DFT (r2SCAN) predicts that Sc₂Ir₄SnGe (No. 129) (superlattice with a 2 + 2 repeat) (remark: doubtful: the k-mesh, or the interpolation on it, may be too coarse) has an electronic DOS in a window of about ±0.4 eV centered on the Fermi energy of 0.174 states/eV per atom.
OFR2 predicts that ordered Pd₃Al₀.₅In₀.₅ (No. 225) (superlattice with a 1 + 1 repeat) has an electronic DOS in a window of about ±0.4 eV centered on the Fermi energy of 0.748 states/eV per atom.
DFT-PBEsol predicts that HfZrNi₂Cu₂Al₂ (No. 156) (superlattice with a 1 + 1 repeat) has an electronic DOS in a window of about ±0.4 eV centered on the Fermi energy of 0.506 states/eV per atom.
DFT (LDA) gives D022 NbAl3 (I4/mmm) an electronic DOS in a window of about ±0.4 eV centered on the Fermi energy of 0.179 states/eV per atom.
optB88-vdW gives Sc₄SbAsS₂ (No. 166) (superlattice with a 2 + 2 repeat) an electronic DOS in a window of about ±0.4 eV centered on the Fermi energy of 0.445 states/eV per atom.
DFT-PBEsol predicts that YPtSiGe (No. 12) (superlattice with a 2 + 2 repeat) has an electronic DOS in a window of about ±0.4 eV centered on the Fermi energy of 0.324 states/eV per atom.
AM05 gives ScIr₂Ge (No. 139) an electronic DOS in a window of about ±0.4 eV centered on the Fermi energy of 0.259 states/eV per atom.
DFT-PBEsol predicts that Fe₆AlCd (No. 200) (superlattice with a 1 + 1 repeat) has an electronic DOS in a window of about ±0.4 eV centered on the Fermi energy of 0.825 states/eV per atom, a spin polarization near the Fermi level of -22.30 %, a maximum local spin moment of 2.253 μ_B, a MAE (positive for easy axis) of 0.000 meV/atom, a K_MCA (> 0 for an easy axis) of 0.000 MJ/m³ and an orbital magnetic moment μL of the most magnetic species of 0.056 μ_B.
DFT (r2SCAN) gives nickel monosilicide (No. 59) an electronic DOS in a window of about ±0.4 eV centered on the Fermi energy of 0.260 states/eV per atom.
mBEEF gives BaAg₂Ga (No. 166) an electronic DOS in a window of about ±0.4 eV centered on the Fermi energy of 0.505 states/eV per atom.
DFT-PBEsol gives MnCoFe₂Al₈ (No. 123) (superlattice with a 2 + 2 repeat) an electronic DOS in a window of about ±0.4 eV centered on the Fermi energy of 0.448 states/eV per atom, a spin polarization near the Fermi level of -34.14 % and a maximum local spin moment of 1.017 μ_B.
BLYP predicts that PtIn₂ (No. 225) has an electronic DOS in a window of about ±0.4 eV centered on the Fermi energy of 0.388 states/eV per atom.
DFT-PBEsol predicts that ordered Cr₂Al₀.₅Ga₀.₅ (No. 129) (superlattice with a 2 + 2 repeat) has an electronic DOS in a window of about ±0.4 eV centered on the Fermi energy of 0.775 states/eV per atom, a VRH shear modulus G of 105.6 GPa, a Poisson's ratio νH in the Hill approximation of 0.281, an isotropic aggregate VP of 7.064 km s⁻¹, a polycrystalline shear wave velocity of 3.899 km s⁻¹ and a Debye characteristic temperature from elastic data of 562.8 K.
DFT-PBEsol predicts that TiVB₂ (No. 26) (superlattice with a 1 + 1 repeat) has an electronic DOS in a window of about ±0.4 eV centered on the Fermi energy of 0.425 states/eV per atom.
rSCAN predicts that Ta₃Ag (No. 123) has an electronic DOS in a window of about ±0.4 eV centered on the Fermi energy of 0.852 states/eV per atom.
DFT-PBEsol predicts that Ta4Al3Si3 (P2/c) (2 + 2 superlattice) has an electronic DOS in a window of about ±0.4 eV centered on the Fermi energy of 0.417 states/eV per atom.